Computed values

| Crystal | Space group | System | Functional | Remark | Result | experiment |
|---|---|---|---|---|---|---|
| NbMoS3Se | P3m1 | +1% uniaxial strain along [1-100] | GFN1-xTB (tight binding) | - | volume per atom 17.4 Å³ per atom | - |
| SnSi11 | R3 | +4.5% biaxial strain in the (0001) plane | LDA | - | lattice constant a 6.988 Å; unit-cell parameter c 18.89 Å; ρ_calc 2.667 g/cm^3; average nearest-neighbor distance 2.392 Å; distance from tin to the closest atom in its first coordination shell 2.548 Å; longest Sn–X distance (X = first-shell neighbor) 2.604 Å | - |
| Sr2Fe2OS2F2 | I4/mmm | - | revTPSS | - | magnetic moment per atom 0.88 μB/atom | - |
| Cs3RbF4 | Cmmm | - | AM05 | doubtful: it includes the strain energy of another functional's geometry | formation energy per atom -2.59 eV per atom | - |
| MoRu2Co3 | P3m1 | - | MACE-MPA-0 (machine-learned potential) | - | Hill shear modulus 95.69 GPa; Young's modulus (Voigt–Reuss–Hill average) 252.8 GPa; elastic stiffness c11 385.6 GPa; elastic stiffness c12 197.7 GPa; elastic stiffness c13 141.6 GPa; elastic stiffness c33 387.5 GPa | - |
| As2SeTe2 | R-3m | - | PBE+D3 | doubtful: it includes the strain energy of another functional's geometry | formation energy per atom -0.06 eV per atom | - |
| Ru3Rh | P-6m2 | - | r2SCAN | - | volume per atom 13.6 Å³ per atom | - |
| ZrPtS4 | P2/m | -4.5% uniaxial strain along [010] | PBE0@PBE | - | theoretical band gap 1.88 eV | - |
| Sn3Ge2SiN8 | Pm | - | PET-OMat-S (machine-learned potential) | - | formation energy per atom -0.03 eV per atom | - |
| GeCO4 | F-43m | - | GW (G0W0@PBE) | - | theoretical band gap 5.94 eV | - |
| Pb2Sn2S2TeSe | Pmm2 | - | PBE | - | volume per atom 30.1 Å³ per atom | - |
| Mn3Rh3Sn2 | P4mm | - | RPBE | doubtful: it includes the strain energy of another functional's geometry | formation energy per atom -0.07 eV per atom | - |
| WMo7N8 | Cm | +1.5% biaxial strain in the (010) plane | r2SCAN | - | longest Mo–X distance (X = first-shell neighbor) 2.301 Å; out-of-plane strain ε⊥ for the (010) orientation -0.908 % | - |
| ZrSiC2 | P3m1 | +0.8% biaxial strain in the (0001) plane | r2SCAN | - | mean electronic dielectric constant ε∞ 12.58; polarization-averaged long-wavelength refractive index 3.547 | - |
| zincblende gallium monophosphide | F-43m | - | HSE06 | - | theoretical direct gap Eg,dir 2.539 eV | smallest direct gap 2.78 eV (zincblende, 300 K, at zone centre) |
| TiFeO3 | R3c | - | MACE-MPA-0 (machine-learned potential) | - | energy relative to the R-3 phase 41.26 meV/atom | - |